Simulation summary

amorphous In2O3, O atom (bonded to 4 In; 3.26 Å from the defect) at an O vacancy holding one H (charge +1; as H on metal; the missing O was bonded to 4 In; nearest metals In at 1.9 Å, In at 2.2 Å, In at 2.3 Å, In at 2.5 Å and In at 3.7 Å) by r²SCAN (remark: not checked against measurements; a learned potential made the glass; without the cell's charged background, about 0.2 eV higher per unit of positive charge; with the core hole its sign may differ) -> initial-state chemical shift of the O 1s binding energy from its mean in the defect-free film 0.05 eV, initial-state O 1s core-level binding energy shift relative to the same atom in the defect-free structure -0.05 eV
non-crystalline In–Ga–Zn oxide with [In]:[Ga]:[Zn] = 2:1:1, O atom (bonded to 1 In, 1 Ga and 1 Zn; 2.77 Å from the defect) at an O vacancy holding one H (charge +1; as H on metal; the missing O was bonded to 1 In and 2 Ga; nearest metals In at 1.9 Å, Ga at 2.4 Å, Ga at 2.7 Å, Zn at 3.2 Å and Zn at 3.3 Å) by r²SCAN (remark: not checked against measurements; a learned potential made the glass; without the cell's charged background, about 0.2 eV higher per unit of positive charge; with the core hole its sign may differ) -> initial-state chemical shift of the O 1s binding energy from its mean in the defect-free film -0.10 eV, initial-state O 1s core-level binding energy shift relative to the same atom in the defect-free structure 0.23 eV
non-crystalline In–Ga–Zn oxide with [In]:[Ga]:[Zn] = 4:2:3, O atom (bonded to 2 In and 2 Zn; 2.79 Å from the defect) at an O vacancy (charge 0; the missing O was bonded to 2 In and 2 Zn; nearest metals In at 1.7 Å, In at 2.2 Å, Zn at 2.2 Å, Zn at 2.6 Å and In at 3.4 Å) by r²SCAN (remark: not checked against measurements; a learned potential made the glass; with the core hole its sign may differ) -> initial-state chemical shift of the O 1s binding energy from its mean in the defect-free film 0.21 eV, initial-state O 1s core-level binding energy shift relative to the same atom in the defect-free structure -0.05 eV
amorphous InGaZnO4, O atom (bonded to 2 Ga and 1 Zn; 2.67 Å from the defect) at an O vacancy holding one H (charge -1; as H on metal; the missing O was bonded to 1 Ga and 2 Zn; nearest metals Zn at 1.9 Å, Ga at 2.0 Å, Zn at 2.1 Å, Ga at 2.6 Å and Zn at 2.9 Å) by r²SCAN (remark: not checked against measurements; a learned potential made the glass; metals trap two of the electrons, and in HSE06 such forms are almost never as stable as charge +1; includes a lasting rearrangement of the glass; without the cell's charged background, about 0.2 eV higher per unit of positive charge; with the core hole its sign may differ) -> initial-state chemical shift of the O 1s binding energy from its mean in the defect-free film 0.31 eV, initial-state O 1s core-level binding energy shift relative to the same atom in the defect-free structure -0.06 eV
non-crystalline In–Ga–Zn oxide with [In]:[Ga]:[Zn] = 1:2:1, O atom (bonded to 3 Ga; 3.59 Å from the defect) at an O vacancy (charge 0; the missing O was bonded to 3 Ga; nearest metals Ga at 1.6 Å, Ga at 1.6 Å, Ga at 2.4 Å, Ga at 3.2 Å and Zn at 3.4 Å) by r²SCAN (remark: not checked against measurements; a learned potential made the glass; with the core hole its sign may differ) -> initial-state chemical shift of the O 1s binding energy from its mean in the defect-free film 0.42 eV, initial-state O 1s core-level binding energy shift relative to the same atom in the defect-free structure -0.05 eV
amorphous Al2O3 between TiN(001) electrodes with 5.2 more O per nm², model's only O atom bonded to two Al in the amorphous Al2O3 in a stack by PBEsol on r2SCAN geometries (remark: atoms' shifts narrowly missed their lab check; one small model of the interface; the stack has a lower, rebuilt form; the shift's zero is unsure by a few tenths of an eV) -> initial-state O 1s binding-energy shift (relative to the mean line 3 to 5.5 Å from the metal in the amorphous Al2O3) -0.86 eV
non-crystalline In–Ga–Zn oxide with [In]:[Ga]:[Zn] = 10:1:1, interstitial H (charge +1) by r²SCAN (remark: not checked against measurements; a learned potential made the glass; without the cell's charged background, about 0.2 eV higher per unit of positive charge; with the core hole its sign may differ; some sites aren't minima in HSE06; some sites include a lasting rearrangement of the glass) -> initial-state O 1s binding energy shift (averaged over non-hydroxyl O within 4 Å of the defect, relative to the same atoms in the defect-free structure, mean of 15 sites) 0.10 eV, initial-state O 1s binding energy shift (averaged over non-hydroxyl O within 4 Å of the defect, relative to the same atoms in the defect-free structure, minimum of 15 sites) -0.05 eV, maximum over 15 defect sites of the mean initial-state O 1s core-level binding-energy shift of non-hydroxyl O atoms within 4 Å of the defect, relative to the same atoms without the defect 0.19 eV
non-crystalline In–Ga–Zn oxide with [In]:[Ga]:[Zn] = 5:1:3, O atom (bonded to 2 In and 2 Zn; 3.45 Å from the defect) at an O vacancy holding one H (charge -1; as H on metal; the missing O was bonded to 1 Ga and 2 Zn; nearest metals In at 1.6 Å, In at 1.8 Å, Zn at 1.9 Å, Zn at 3.5 Å and In at 3.6 Å) by r²SCAN (remark: not checked against measurements; a learned potential made the glass; it may ionize in a larger cell; metals trap two of the electrons, and in HSE06 such forms are almost never as stable as charge +1; without the cell's charged background, about 0.2 eV higher per unit of positive charge; with the core hole its sign may differ) -> initial-state chemical shift of the O 1s binding energy from its mean in the defect-free film -0.38 eV, initial-state O 1s core-level binding energy shift relative to the same atom in the defect-free structure -0.73 eV
amorphous Ga-Zn oxide (Ga:Zn = 1:2), O atom (bonded to 4 Zn; to 1 Ga and 3 Zn without the defect; 2.36 Å from the defect) at an O vacancy holding one H (charge -1; as H on metal; the missing O was bonded to 1 Ga and 3 Zn; nearest metals Zn at 1.5 Å, Zn at 1.6 Å, Zn at 1.8 Å, Zn at 2.0 Å and Zn at 3.3 Å) by r²SCAN (remark: not checked against measurements; a learned potential made the glass; metals trap two of the electrons, and in HSE06 such forms are almost never as stable as charge +1; without the cell's charged background, about 0.2 eV higher per unit of positive charge; with the core hole its sign may differ) -> initial-state chemical shift of the O 1s binding energy from its mean in the defect-free film -0.21 eV, initial-state O 1s core-level binding energy shift relative to the same atom in the defect-free structure 0.07 eV
non-crystalline In–Ga–Zn oxide with [In]:[Ga]:[Zn] = 1:3:2, O atom (bonded to 2 Ga and 1 Zn; 3.80 Å from the defect) at an O vacancy (charge +2; the missing O was bonded to 1 Ga and 2 Zn; nearest metals Zn at 2.4 Å, Zn at 2.6 Å, Ga at 2.8 Å, Ga at 3.4 Å and Ga at 3.4 Å) by r²SCAN (remark: not checked against measurements; a learned potential made the glass; without the cell's charged background, about 0.2 eV higher per unit of positive charge; with the core hole its sign may differ) -> initial-state chemical shift of the O 1s binding energy from its mean in the defect-free film 0.15 eV, initial-state O 1s core-level binding energy shift relative to the same atom in the defect-free structure 0.25 eV
amorphous indium-gallium oxide (1:2 In:Ga), O atom (of a hydroxyl; neighbours Ga at 1.89 Å (which has 5 O), In at 2.22 Å (6 O); H at 0.995 Å; 0.99 Å from the defect) at interstitial H (charge +1; as a hydroxyl; nearest metals Ga at 2.4 Å, Ga at 2.5 Å, In at 2.6 Å, In at 2.9 Å and In at 3.1 Å) by r²SCAN (remark: not checked against measurements; a learned potential made the glass; without the cell's charged background, about 0.2 eV higher per unit of positive charge; with the core hole its sign may differ) -> initial-state chemical shift of the O 1s binding energy from its mean in the defect-free film 0.01 eV, initial-state O 1s core-level binding energy shift relative to the same atom in the defect-free structure 0.20 eV
amorphous indium-zinc oxide (1:3 In:Zn), O atom (bonded to 1 In and 3 Zn; 3.82 Å from the defect) at an O vacancy holding two H (charge +2; as one H on metal and a hydroxyl; the missing O was bonded to 3 In and 1 Zn; nearest metals Zn at 2.1 Å, In at 2.1 Å, In at 2.2 Å, In at 2.7 Å and Zn at 2.8 Å) by r²SCAN (remark: not checked against measurements; a learned potential made the glass; without the cell's charged background, about 0.2 eV higher per unit of positive charge; with the core hole its sign may differ) -> initial-state chemical shift of the O 1s binding energy from its mean in the defect-free film 0.26 eV, initial-state O 1s core-level binding energy shift relative to the same atom in the defect-free structure 0.07 eV
amorphous Ga-Zn oxide (Ga:Zn = 2:1), O atom (bonded to 3 Ga and 1 Zn; 3.51 Å from the defect) at an O vacancy (charge +2; the missing O was bonded to 2 Ga and 2 Zn; nearest metals Ga at 1.8 Å, Zn at 2.3 Å, Zn at 2.6 Å, Ga at 2.6 Å and Zn at 3.0 Å) by r²SCAN (remark: not checked against measurements; a learned potential made the glass; includes a lasting rearrangement of the glass; without the cell's charged background, about 0.2 eV higher per unit of positive charge; with the core hole its sign may differ) -> initial-state chemical shift of the O 1s binding energy from its mean in the defect-free film 0.06 eV, initial-state O 1s core-level binding energy shift relative to the same atom in the defect-free structure -0.01 eV
non-crystalline In–Ga–Zn oxide with [In]:[Ga]:[Zn] = 5:1:6, O atom (bonded to 2 In, 1 Ga and 1 Zn; 2.22 Å from the defect) at interstitial H (charge -1; as a hydroxyl; nearest metals Zn at 2.4 Å, Zn at 2.5 Å, In at 2.6 Å, In at 2.6 Å and In at 3.1 Å) by r²SCAN (remark: not checked against measurements; a learned potential made the glass; it may ionize in a larger cell; metals trap two of the electrons, and in HSE06 such forms are almost never as stable as charge +1; includes a lasting rearrangement of the glass; without the cell's charged background, about 0.2 eV higher per unit of positive charge; with the core hole its sign may differ) -> initial-state chemical shift of the O 1s binding energy from its mean in the defect-free film 0.26 eV, initial-state O 1s core-level binding energy shift relative to the same atom in the defect-free structure 0.01 eV
non-crystalline In–Ga–Zn oxide with [In]:[Ga]:[Zn] = 4:1:1, O atom (bonded to 4 In; 3.44 Å from the defect) at an O vacancy holding one H (charge -1; as H on metal; the missing O was bonded to 1 In and 2 Ga; nearest metals Zn at 1.7 Å, In at 1.8 Å, In at 2.3 Å, In at 2.4 Å and Ga at 3.5 Å) by r²SCAN (remark: not checked against measurements; a learned potential made the glass; metals trap two of the electrons, and in HSE06 such forms are almost never as stable as charge +1; without the cell's charged background, about 0.2 eV higher per unit of positive charge; with the core hole its sign may differ) -> initial-state chemical shift of the O 1s binding energy from its mean in the defect-free film 0.04 eV, initial-state O 1s core-level binding energy shift relative to the same atom in the defect-free structure -0.13 eV
amorphous Ga2O3, O atom (bonded to 3 Ga; 3.83 Å from the defect) at interstitial H (charge +1; as a hydroxyl; nearest metals Ga at 2.3 Å, Ga at 2.4 Å, Ga at 2.4 Å, Ga at 2.8 Å and Ga at 3.0 Å) by r²SCAN (remark: not checked against measurements; a learned potential made the glass; without the cell's charged background, about 0.2 eV higher per unit of positive charge; with the core hole its sign may differ) -> initial-state chemical shift of the O 1s binding energy from its mean in the defect-free film 0.23 eV, initial-state O 1s core-level binding energy shift relative to the same atom in the defect-free structure 0.29 eV
all-amorphous SiO2-on-InGaZnO4 stack, model's only O atom bonded to one Si and one Zn in the amorphous SiO2 in a stack by PBEsol on HSE06 geometries (remark: atoms' shifts narrowly missed their lab check; one small model of the interface; includes this model's interface dipole) -> O 1s binding energy shift in the initial-state approximation, relative to the average binding energy in the interior of the amorphous InGaZnO4 -1.10 eV
non-crystalline In–Ga–Zn oxide with [In]:[Ga]:[Zn] = 3:1:1, O atom (bonded to 1 In, 1 Ga and 1 Zn; 3.27 Å from the defect) at interstitial H (charge -1; as a hydroxyl; nearest metals Ga at 2.4 Å, Zn at 2.7 Å, Ga at 2.8 Å, Zn at 2.8 Å and Zn at 3.0 Å) by r²SCAN (remark: not checked against measurements; a learned potential made the glass; it may ionize in a larger cell; metals trap two of the electrons, and in HSE06 such forms are almost never as stable as charge +1; includes a lasting rearrangement of the glass; without the cell's charged background, about 0.2 eV higher per unit of positive charge; with the core hole its sign may differ) -> initial-state chemical shift of the O 1s binding energy from its mean in the defect-free film 0.06 eV, initial-state O 1s core-level binding energy shift relative to the same atom in the defect-free structure 0.08 eV
amorphous In-Ga-Zn oxide (In:Ga:Zn = 2:3:1), O atom (bonded to 3 In and 1 Zn; 2.81 Å from the defect) at an O vacancy holding two H (charge 0; as two H on metals; the missing O was bonded to 2 In, 1 Ga and 1 Zn; nearest metals In at 1.8 Å, Ga at 2.1 Å, Zn at 2.4 Å, In at 2.4 Å and In at 3.4 Å) by r²SCAN (remark: not checked against measurements; a learned potential made the glass; with the core hole its sign may differ) -> initial-state chemical shift of the O 1s binding energy from its mean in the defect-free film 0.01 eV, initial-state O 1s core-level binding energy shift relative to the same atom in the defect-free structure 0.22 eV
non-crystalline In–Ga–Zn oxide with [In]:[Ga]:[Zn] = 1:1:2, O atom (bonded to 1 In, 1 Ga and 2 Zn; 2.88 Å from the defect) at an O vacancy holding one H (charge +1; as H on metal; the missing O was bonded to 1 In, 1 Ga and 2 Zn; nearest metals Zn at 2.0 Å, Zn at 2.0 Å, In at 2.2 Å, Ga at 2.5 Å and Zn at 3.4 Å) by r²SCAN (remark: not checked against measurements; a learned potential made the glass; without the cell's charged background, about 0.2 eV higher per unit of positive charge; with the core hole its sign may differ) -> initial-state chemical shift of the O 1s binding energy from its mean in the defect-free film 0.98 eV, initial-state O 1s core-level binding energy shift relative to the same atom in the defect-free structure 0.26 eV
amorphous indium-gallium oxide (1:1 In:Ga), O atom (bonded to 3 In; 3.11 Å from the defect) at an O vacancy holding two H (charge 0; as two H on metals; the missing O was bonded to 2 In and 1 Ga; nearest metals Ga at 1.9 Å, In at 2.1 Å, In at 2.2 Å, Ga at 3.6 Å and In at 3.7 Å) by r²SCAN (remark: not checked against measurements; a learned potential made the glass; with the core hole its sign may differ) -> initial-state chemical shift of the O 1s binding energy from its mean in the defect-free film 0.10 eV, initial-state O 1s core-level binding energy shift relative to the same atom in the defect-free structure 0.07 eV
amorphous In-Zn oxide (In:Zn = 1:1), O atom (bonded to 3 In and 1 Zn; 2.60 Å from the defect) at an O vacancy holding one H (charge +1; as H on metal; the missing O was bonded to 4 In; nearest metals In at 2.1 Å, In at 2.2 Å, In at 2.2 Å, In at 2.4 Å and Zn at 3.5 Å) by r²SCAN (remark: not checked against measurements; a learned potential made the glass; without the cell's charged background, about 0.2 eV higher per unit of positive charge; with the core hole its sign may differ) -> initial-state chemical shift of the O 1s binding energy from its mean in the defect-free film 0.06 eV, initial-state O 1s core-level binding energy shift relative to the same atom in the defect-free structure 0.10 eV
non-crystalline In–Ga–Zn oxide with [In]:[Ga]:[Zn] = 1:4:1, O atom (bonded to 2 Ga and 1 Zn; 3.92 Å from the defect) at interstitial H (charge -1; as a hydroxyl; nearest metals Ga at 2.4 Å, Ga at 2.4 Å, Ga at 2.4 Å, Ga at 2.5 Å and Ga at 2.8 Å) by r²SCAN (remark: not checked against measurements; a learned potential made the glass; it may ionize in a larger cell; metals trap two of the electrons, and in HSE06 such forms are almost never as stable as charge +1; without the cell's charged background, about 0.2 eV higher per unit of positive charge; with the core hole its sign may differ) -> initial-state chemical shift of the O 1s binding energy from its mean in the defect-free film 0.21 eV, initial-state O 1s core-level binding energy shift relative to the same atom in the defect-free structure 0.15 eV
amorphous In-Ga-Zn oxide (In:Ga:Zn = 3:2:1), O atom (bonded to 3 In and 1 Ga; 3.03 Å from the defect) at interstitial H (charge +1; as a hydroxyl; nearest metals In at 2.6 Å, Ga at 2.6 Å, In at 2.8 Å, In at 3.1 Å and In at 3.1 Å) by r²SCAN (remark: not checked against measurements; a learned potential made the glass; includes a lasting rearrangement of the glass; without the cell's charged background, about 0.2 eV higher per unit of positive charge; with the core hole its sign may differ) -> initial-state chemical shift of the O 1s binding energy from its mean in the defect-free film 0.29 eV, initial-state O 1s core-level binding energy shift relative to the same atom in the defect-free structure -0.02 eV